Computed values

## α-cristobalite SiO$_{2}$(101) slab bearing 4.9 single silanols (≡Si-OH) per square nanometer of surface, loss peak (mostly the O-H stretch of weakly hydrogen-bonded OH bonded to Si; the higher in wavenumber of 2 such) in the infrared difference spectrum (after less before, reacting groups only, field normal to the surface, 20 cm-1 line width) of the step O-H* + Ir(EtCp)(cod) → O-Ir(cod)* + EtCpH (cod = 1,5-cyclooctadiene), A$_{cell}$ = 1.6 nm²
r2SCAN+rVV10 results
remark: not checked against measurements; the product may have lower forms
equivalent single-line IR intensity of the bleach (peak-height basis, per cell): 8.9 km/mol